Computed values

When BAl3P3Sb (#25) is calculated with SG4, the E_form is -0.08 eV per atom. We ran r²SCAN on ordered Zn1.5Cd0.5As2O7 (#1) and found that its E_form is -1.46 eV per atom.